Simulation summary

1T-WS2 (space group P-3m1) | rev-vdW-DF2 | compression modulus: 51 GPa; vs observed: WS2 (P63/mmc): bulk modulus 61 GPa
tetragonal platinum(II) sulfide, +1% biaxial strain in the (001) plane | optB88-vdW | calculated minimum direct energy gap: 0.171 eV; vs observed: unstrained PtS (tetragonal, B17, P42/mmc): optical gap 0.8 eV (polycrystal)
MoPt (space group P$\bar{3}$m1, #164), on the lattice of MoRu | TPSS | average DOS within approximately ±0.2 eV of the Fermi level: 1.089 states/eV per atom
B$_{2}$PN (space group P$\bar{4}$m2, #115), -2.4% biaxial strain in the (001) plane | PBE+D3 | calculated band gap: 0.5 eV
Cd$_{2}$PI (space group R3m, #160) | PET-OMat-S+D3(BJ) (machine-learned potential) | c$_{44}$: 2.05 GPa
CdSnN$_{2}$ (cadmium tin nitride) (space group P3m1, #156) | GGA-PBE | mass per unit volume: 6.554 g cm⁻³ | mean nearest-neighbour distance: 2.111 Å | length of lattice vector a: 3.565 Å | cell length c: 5.965 Å | average Cd-site bond length (4 nearest neighbors): 2.253 Å
VWSi2 (space group Pmmm) | GGA-PBEsol | formation enthalpy: -0.1 eV atom⁻¹
NiAs-type NiTe (space group P63/mmc) | GGA-PBE | formation enthalpy: -0.2 eV atom⁻¹; vs observed: formation enthalpy -38 kJ/mol (298 K)
Co$_{6}$Zn$_{2}$BN (space group P4/mmm, #123) | MACE-MPA-0 (machine-learned potential) (remark: without LO-TO splitting) | ω$_{max}$(Γ): 658 cm^-1
BiInSe$_{2}$Te (space group R3m, #160) | PBEsol+D3 (remark: doubtful) | hole effective mass (harmonic mean over directions): 0.349 m_e
LiAu$_{6}$Cd (space group P4/mmm, #123) | GGA-PBEsol | average DOS within approximately ±0.2 eV of the Fermi level: 0.310 states/eV per atom
NbPBr (space group P$\bar{6}$m2, #187) | PBE+D3(BJ) | formation enthalpy: -0.4 eV atom⁻¹